calcium ferrite-type Al2CaO4 by r2SCAN -> hole self-trapping energy 0.73 eV, depth of the self-trapped hole's level 2.06 eV
rock-salt HfN (space group Fm-3m) by PBEsol -> magnetic moment 0.00 μB/atom
AsPt2 (space group P-62m) by r2SCAN -> magnetic moment 0.00 μB/atom
In4GeTe3Se (space group Pa-3) by r2SCAN+rVV10 -> formation energy -0.41 eV/atom